First-principles data

- NbV₃O₁₀ (Pm): r2SCAN+D3(BJ) (remark: doubtful) average electron effective mass 1.65 m0
- Sc₃CuO₆ (P-1): r²SCAN average electron effective mass 1.55 m0
- In2SeS (P63mc): LDA average electron effective mass 0.08 m0
- NbSe₂Cl₂ (P-1), 2D sheet, 2 layers: rVV10 average electron effective mass 5.20 m0
- Cu₂Bi₂O₂SSe (P4mm): SOGGA average electron effective mass 0.18 m0
- Rb₂Hg₃Sn₂S₈ (P-1): r2SCAN+D3(BJ)-ATM average electron effective mass 0.32 m0
- Ge2HfTiO6 (R3m): HSE06 (remark: doubtful) average electron effective mass 1.46 m0
- Cs2K2OsO4 (C2/m): r2SCAN+D3(BJ) average electron effective mass 2.07 m0
- K4InBrCl4 (Cm): PBEsol (remark: doubtful) average electron effective mass 0.62 m0
- ordered Zr₀.₆Ti₀.₄S₂ (C2/m): r2SCAN+D3(BJ) (remark: doubtful) average electron effective mass 0.89 m0
- Sb₂H₈IBr (P4mm): r2SCAN+D3(BJ) average electron effective mass 0.53 m0
- orthorhombic perovskite MgTiO3 (Pnma): r²SCAN average electron effective mass 0.98 m0
- Ba₃HfZrO₇ (Cmcm): PBEsol average electron effective mass 0.51 m0
- distrontium diphosphate (C2/m): PBEsol average electron effective mass 0.49 m0
- Nb₂S₅ (C2/c): r²SCAN average electron effective mass 0.26 m0
- Y₄HfZr₂O₁₂ (P-1): r²SCAN (remark: doubtful) average electron effective mass 1.93 m0
- Cs₂K₂HgSb₂ (R-3m): r²SCAN average electron effective mass 0.30 m0
- CoAsP (P2₁/c): r²SCAN average electron effective mass 1.10 m0
- Na₃LiC₂O₆ (P-6m2): PBEsol average electron effective mass 0.67 m0
- Ba₂Bi₃SbO₈ (Cm): r2SCAN+D3(BJ) average electron effective mass 0.45 m0
- ordered Al₀.₅Ga₀.₅Se (Cm): HSE06+D3(BJ) (remark: doubtful) average electron effective mass 0.39 m0
- H3OBr (R3m), sheet, 3 layers: HSEsol average electron effective mass 0.48 m0
- In₄SiGeS₁₀ (P1): PBEsol average electron effective mass 0.28 m0
- Mg₂Cd₃S₄Te (R3m): PBEsol average electron effective mass 0.15 m0
- Rb2Li2SiO4 (P-1): r²SCAN average electron effective mass 0.47 m0
- Y₂O₂BrI (P4mm), 2D sheet, 1 layer: rVV10 average electron effective mass 0.40 m0
- CsIBr (Cm): r²SCAN (remark: doubtful) average electron effective mass 0.91 m0
- PtSnSe (Pca2₁): optB88-vdW average electron effective mass 0.16 m0
- K₂HfHF₅ (Amm2): HSE06 average electron effective mass 1.47 m0
- Mg₈S₆TeSe (I-42m): r2SCAN+rVV10 average electron effective mass 0.31 m0
- ZnSnSiO₅ (C2/c): SG4 average electron effective mass 0.33 m0
- ScAlCl6 (R3): r2SCAN+D3(BJ) (remark: doubtful) average electron effective mass 2.36 m0